Calculated properties

| Compound | Case | Functional | Defect formation enthalpy ΔH_f [eV] |
|---|---|---|---|
| BiIn2SbTe6 | neutral antisite indium on the tellurium sublattice (site 4 of 6) in a sheet, 20-atom cell, chemical potentials of the pure elements | r2SCAN | 1.60 |